Task: estimate the r²SCAN+rVV10 result for the band of the bend of OH bonded to two Al (the highest in wavenumber of 3 such; one mode per cell) at the reacting site before the step O-SiMe3* + Al2Me6 → O-Al2Me5* + SiMe4 (earlier: SiMe3(NMe2) binds at O-H and loses NMe2 as HNMe2) on hydroxylated α-Al2O3(0001), with 15.3 bridging OH per nm² (1.4 nm² cell) (remark: such values missed their lab check in r2SCAN+rVV10).
Answer: harmonic vibrational frequency 949 1/cm

Task: estimate the rev-vdW-DF2 result for the band of the umbrella of CH3 bonded to Mo and Si (mixed with the antisymmetric deformation of CH3 bonded to Mo and Si; 3 modes per cell) at the reacting site after the step SiHMe3 → SiMe3* + H* on bare Mo(110) (1.1 nm² cell) (remark: such values missed their lab check in r2SCAN+rVV10; the product may have lower forms).
Answer: intensity-weighted mean harmonic frequency 1297 1/cm

Q: What does PBEsol give for the band of the Si-O stretch of OH bonded to Si (3 modes per cell) at the reacting site before the step O-H* + Si(nPr)(OMe)3 → O-Si(nPr)(OMe)2* + MeOH on amorphous SiO2 with 4.1 OH/nm² (cell area 1.5 nm²) (remark: such values missed their lab check in r2SCAN+rVV10; one small patch, and a learned potential made the glass; less sure, as it couples to atoms that were held)?
A: The intensity-weighted mean harmonic frequency is 928 1/cm.

Q: What does r²SCAN+rVV10 give for the band of the antisymmetric C-H stretch of CH3 bonded to Ga (2 modes per cell) at the reacting site before the step AlMe2* → AlMe* + Me* (earlier: AlMe3 monomer dissociates at its bond to Me) on bare surface of amorphous InGaZnO4 (cell area 1.2 nm²) (remark: such values missed their lab check in r2SCAN+rVV10; one small patch, and a learned potential made the glass)?
A: The intensity-weighted mean harmonic frequency is 3121 1/cm, the Morse-estimated fundamental ν01 is 2993 1/cm and the harmonic vibrational frequency upon H-to-D isotopic substitution is 2309 1/cm.